Computed values

first intermediate in the aqueous cleavage of the Ti-O bond of TiF3-OSi(OH)3 (a cluster model of a silicate of Ti) by H3PO4, 3 further explicit waters, etchant at 1 mol/L, a path on which the metal first binds the new group; at this point: with the bond whole and a new group other than water on the metal
functional: ωB97M-V/SMD//B3LYP-D4
Ti-O Wiberg bond order (bond to the leaving group): 0.97
intrinsic atomic orbital charge on the central Ti: 1.59 e
intrinsic atomic orbital charge on the leaving O: -0.85 e

TS2 for cleavage of the Ti–O bond of the TiO2 model cluster TiF3-OTi(OH)3 by H3PO4 in water, 3 further explicit waters, etchant at 1 mol/L, a path on which the metal first binds the new group; at this point: H transfer
functional: ωB97M-V/SMD//B3LYP-D4
Ti-O Wiberg bond order (bond to the leaving group): 0.58

aqueous Ti(OH)F2-OTi(OH)3, before any attack on the bond shown by the dash
functional: ωB97M-V/SMD//B3LYP-D4
Ti-O Wiberg bond order (bond to the leaving group): 1.11
intrinsic atomic orbital charge on the central Ti: 1.63 e
intrinsic atomic orbital charge on the leaving O: -0.73 e
HOMO energy: -11.644 eV
LUMO energy (may be a diffuse state): 0.278 eV

TS2 structure for aqueous-phase Ti–O scission of Ti(OH)3-OTi(OH)3 (a molecular model of TiO2) by the HF2⁻ anion, no further explicit waters, etchant at 1 mol/L, a path on which the metal first binds the new group; at this point: Ti-F forms
functional: ωB97M-V/SMD//B3LYP-D4
Ti-O Wiberg bond order (bond to the leaving group): 0.93
intrinsic atomic orbital charge on the central Ti: 1.55 e
intrinsic atomic orbital charge on the leaving O: -0.77 e
Ti-F Wiberg bond order (forming bond): 0.09

the third transition state in the aqueous cleavage of the Ti-O bond of Ti(OH)2F-OTi(OH)3 (a cluster model of TiO2) by HF2⁻, 3 further explicit waters, etchant at 1 mol/L, a path on which the metal first binds the new group; at this point: Ti-O breaks
functional: ωB97M-V/SMD//B3LYP-D4
Ti-O Wiberg bond order (bond to the leaving group): 0.04